Simulation summary

Calculations on As(Si) in NbSiSe (#129) (1-in-8 replacement) with r²SCAN+D3(BJ) yield a D(E) averaged from about 0.4 eV below to about 0.4 eV above E_F of 0.394 states/eV per atom.

With r2SCAN, we obtain for a neutral O vacancy (site 2 of 3) in Ba3Rh2O7 (I4/mmm) (24-atom cell) a D(E) averaged from about 0.4 eV below to about 0.4 eV above E_F of 0.468 states/eV per atom, a degree of spin polarisation around E_F of -59.26 %, a total magnetization of the cell of 4.718 μB and a maximum spin magnetic moment on a single atom of 0.971 μB.

Calculations on Ta(Nb) in NbMoB2 (#38) (1-in-7 replacement) with BEEF-vdW yield a D(E) averaged from about 0.4 eV below to about 0.4 eV above E_F of 0.384 states/eV per atom.

Calculations on a neutral Sc vacancy (next to 3 Al, 7 Ga and 3 Pt) in Sc2Pt2Ga3Al (Cm) (32-atom cell) with PBEsol yield a D(E) averaged from about 0.4 eV below to about 0.4 eV above E_F of 0.472 states/eV per atom.

With optB86b-vdW, we obtain for PdCu4 (C2/m) a D(E) averaged from about 0.4 eV below to about 0.4 eV above E_F of 0.322 states/eV per atom.

With rVV10, we obtain for In(Ge) (site 2 of 3) in Ge3Sb2Se3Te3 (#8) (1-in-9 replacement) a D(E) averaged from about 0.4 eV below to about 0.4 eV above E_F of 0.291 states/eV per atom.

With r²SCAN+SOC, we obtain for Hf3Si2 (#127) a D(E) averaged from about 0.4 eV below to about 0.4 eV above E_F of 0.624 states/eV per atom.

With PBEsol, we obtain for cubic Laves phase ZrCo2 a D(E) averaged from about 0.4 eV below to about 0.4 eV above E_F of 1.243 states/eV per atom.

Calculations on Vac(Ta)^0 (next to 3 Al, 12 Cr and 1 Ta) in HfTa2Cr8Al (#156) (periodic cell with 36 atoms) with r2SCAN yield a D(E) averaged from about 0.4 eV below to about 0.4 eV above E_F of 0.851 states/eV per atom.

Calculations on TiWCoRu5Al4 (#25) with PBEsol yield a D(E) averaged from about 0.4 eV below to about 0.4 eV above E_F of 0.411 states/eV per atom, a maximum spin magnetic moment on a single atom of 0.126 μB and an E_mix (ref. TiWRu6Al4 and TiWCo6Al4, both Pmmm) of -4.581 meV/atom.

Calculations on Sc3Ni2In4 (#174) with PBEsol yield a D(E) averaged from about 0.4 eV below to about 0.4 eV above E_F of 0.431 states/eV per atom.

Calculations on Hf2TaNbC4 (#166) with HSE06 yield a D(E) averaged from about 0.4 eV below to about 0.4 eV above E_F of 0.244 states/eV per atom.